Computed values

When CF(ads) on Rh(111) is calculated with rev-vdW-DF2, the d(C_ads–Rh_surf), shortest is 1.98 angstrom and the length of the C–F bond in the adsorbed state is 1.33 angstrom.